Formula & Space group & Case & Method & Remark & Result \\
\hline
SnGe4SeTe4 & Cm & neutral Sn interstitial, 30-atom cell, from the pure elements & DFT (LDA) & doubtful: it includes the strain energy of another functional's geometry & formation energy 1.2 eV \\
Ti3VSi8 & C222 & - & DFT-PBEsol & - & lattice constant a 8.116 Å; lattice constant b 8.450 Å; lattice constant c 4.722 Å \\
HfSiC2 & P63mc & neutral Si-on-C antisite (next to 1 Hf and 3 Si), 32-atom cell & DFT-PBEsol & - & mean outward shift of the defect site's first shell of neighbours 0.292 Å; largest shift of a host atom 0.740 Å \\
ordered Mg0.5Hg0.5Se & P-4m2, No. 115 & - & PBEsol+D3(BJ) & - & electron effective mass 0.09 m_e \\
Al3PAs2 & P3m1, No. 156 & - & B3LYP & - & theoretical widest gap near the Fermi level 2.735 eV; theoretical gap between filled and empty levels 2.735 eV \\
Si2CGe & R3m, No. 160 & (11-20) face, 7.1 Å thick & DFT-PBE & - & density of states within about 0.2 eV of the Fermi level 0.198 states/eV per atom \\
TiGeO4 & Cmmm, No. 65 & (010) face, 13.0 Å thick & DFT-PBE & - & ionization potential 7.7 eV \\
ordered W0.5Mo0.5O3 & Pmc2_1, No. 26 & - & r2SCAN+rVV10 & - & electron effective mass 0.79 m_e \\
Ti3Mo3Ga4 & Amm2, No. 38 & - & PET-OMAD-S (machine-learned potential) & - & shear modulus (Hill average) 98.18 GPa; Young's modulus (Hill average) 245.9 GPa \\
InGaAl3P2As3 & Cm, No. 8 & - & DFT-PBE & - & density 3.899 g/cm³; mean distance to the nearest neighbour 2.430 Å; lattice constant a 13.42 Å; lattice constant b 4.055 Å; lattice constant c 9.927 Å; β of the conventional cell 119.4 ° \\
LaMn2Ge2 & I4/mmm, No. 139 & (101) face, 3.8 Å thick & DFT-PBEsol & - & surface energy 1.7 J/m2 \\
LiAlSn2O6 & R3, No. 146 & neutral Li vacancy, supercell of 40 atoms & DFT-PBEsol & - & net spin moment of the cell 1 μB; largest spin moment on one atom 0.149 μB \\
hexagonal antiperovskite BiBa3N & - & - & AM05 & - & formation energy -1.0 eV/atom \\
AlBNAs & Cm & - & DFT (LDA) & doubtful: it includes the strain energy of another functional's geometry & formation energy -0.4 eV/atom \\
ScGaIn2O6 & R3, No. 146 & - & SCAN & - & electron effective mass 0.30 m_e \\
FeB-type TiSi & Pnma & (100) surface, 16.3 Å film & PET-OMAD-S (machine-learned potential) & - & surface energy 2.5 J/m2 \\